Co<sub>5</sub>NiB<sub>2</sub> in #5
functional: PBEsol
remark: doubtful: the cell's symmetry or starting geometry may have kept it from a lower structure
excess enthalpy over a mechanical mixture of I-42m Ni<sub>3</sub>B and I-42m Co<sub>3</sub>B: 11.89 meV atom⁻¹